sodium ditungstate (space group Cmce) was studied in r²SCAN, where its E_coh with spin-orbit coupling equals 5.71 eV atom⁻¹.